Within r2SCAN, ZrGeO4 in I41/a is found to have a r2SCAN-calculated ε$_{inf}$ of 4.54. Within r2SCAN, hexagonal NiGd$_6$Te$_2$ in P$\bar{6}$2m is found to have a modulus of rigidity (G) of 25 GPa and an elastic modulus of 66 GPa. Within HSE06, monoclinic gold(III) phosphate (AuPO$_4$) in C2/c is found to have a computed E$_g$^dir of 3.54 eV and a computed band gap with SOC of 3.62 eV. tetragonal ZnCu$_2$BaSe$_3$ in P4$_2$/mmc was studied in r²SCAN+rVV10, where its formation energy per atom equals -0.84 eV per atom. tetragonal NaSbSe$_2$ in I4$_1$/amd (spin polarization neglected) was studied in r2SCAN, where its formation energy per atom equals -0.71 eV per atom. The (100) surface of tetragonal GaNiHf$_4$ in P4/mcc was studied in r2SCAN, where its work function Φ equals 4.22 eV. Within r²SCAN+rVV10, rhombohedral In$_3$Bi$_3$S$_8$ in R$\bar{3}$m (remark: with most of the surface rearranged) is found to have a particle elongation (Gibbs–Wulff construction) of 1, a particle flatness (Wulff model) of 1.253, a Wulff area ratio A$_{hkl}$/A$_{total}$ for the dominant form of 26 %, a surface energy weighted by Wulff facet area fractions of 0.31 J/m², a nanoparticle formation energy (size 5 nm) of -0.421 eV per atom and an equilibrium crystal shape (ECS) sphericity Ψ of 0.94. Within HSEsol, Cs16Ag8Sc7InBr48 in Fm-3m is found to have a computed band gap of 3.19 eV.